DFT (r2SCAN) run on rocksalt ZrN (Fm-3m, #225), (100) facet (remark: on (100), O next to Zr, H to N and Zr) finished: r²SCAN barrier height ΔE‡ for dissociating adsorbed H2O = 0.21 eV, r2SCAN saddle-point energy for H2O dissociation = -0.446 eV
DFT (r2SCAN) run on YFe4Al8 (I4/mmm, #139), (100) facet (remark: on the Al side of (100), nearest to Al) finished: r²SCAN barrier height ΔE‡ for dissociating adsorbed H2O = 0.61 eV
DFT (r2SCAN) run on Fe2Ni5Ga (Fmmm), (012) surface (remark: on (012), O next to Fe, H to Fe and Ni) finished: r²SCAN barrier height ΔE‡ for dissociating adsorbed H2O = 0.67 eV, r2SCAN saddle-point energy for H2O dissociation = 0.12 eV
DFT (r2SCAN) run on Li7Hg2 (P-3m1, #164), (10-12) facet (remark: on (10−12), O nearest to Li, H to Hg) finished: r²SCAN barrier height ΔE‡ for dissociating adsorbed H2O = 0.32 eV, r2SCAN saddle-point energy for H2O dissociation = -0.418 eV
DFT (r2SCAN) run on LaCoGe2 (Cmcm, #63), (131) facet (remark: on (131), O next to La, H to Ge and La) finished: r²SCAN barrier height ΔE‡ for dissociating adsorbed H2O = 0.44 eV, r2SCAN saddle-point energy for H2O dissociation = -0.331 eV
DFT (r2SCAN) run on Cr3Si-type Nb3Sb, (211) facet (remark: on (211), next to Nb) finished: r²SCAN barrier height ΔE‡ for dissociating adsorbed H2O = 0.36 eV, EFS(H2O dissociation, adjacent fragments, r²SCAN) = -2.41 eV, r2SCAN saddle-point energy for H2O dissociation = -0.618 eV
DFT (r2SCAN) run on Li2PdSb (F-43m, #216), (110) facet (remark: on (110), O next to Li, H to Pd) finished: r²SCAN barrier height ΔE‡ for dissociating adsorbed H2O = 0.39 eV, r2SCAN saddle-point energy for H2O dissociation = -0.53 eV, EFS(H2O dissociation, adjacent fragments, r²SCAN) = -1.34 eV
DFT (r2SCAN) run on FeIr3 (Pm-3m, #221), (111) facet (remark: on (111), O next to Fe, H to Ir) finished: r²SCAN barrier height ΔE‡ for dissociating adsorbed H2O = 0.87 eV, dissociative adsorption barrier of gas-phase H2O (r2SCAN) = 0.40 eV, EFS(H2O dissociation, adjacent fragments, r²SCAN) = -0.25 eV, r2SCAN saddle-point energy for H2O dissociation = 0.397 eV
DFT (r2SCAN) run on Ta3Nb (Fm-3m), (110) surface (remark: on (110), next to Ta) finished: r²SCAN barrier height ΔE‡ for dissociating adsorbed H2O = 0.15 eV, r2SCAN saddle-point energy for H2O dissociation = -0.553 eV
DFT (r2SCAN) run on YSc2SbTe3 (P21/m), (001) surface (remark: on (001), O next to Sc and Y, H to Te and Y) finished: r²SCAN barrier height ΔE‡ for dissociating adsorbed H2O = 0.87 eV
DFT (r2SCAN) run on ordered Hf0.5Zr0.5Zn (Fm-3m, #225), (110) facet (remark: on (110), next to Hf) finished: r²SCAN barrier height ΔE‡ for dissociating adsorbed H2O = 0.32 eV, r2SCAN saddle-point energy for H2O dissociation = -0.753 eV
DFT (r2SCAN) run on NbRuB3 (Cmcm, #63), (010) facet (remark: on (010), next to Ru) finished: r²SCAN barrier height ΔE‡ for dissociating adsorbed H2O = 1.22 eV, dissociative adsorption barrier of gas-phase H2O (r2SCAN) = 0.68 eV, EFS(H2O dissociation, adjacent fragments, r²SCAN) = 0.26 eV, r2SCAN saddle-point energy for H2O dissociation = 0.679 eV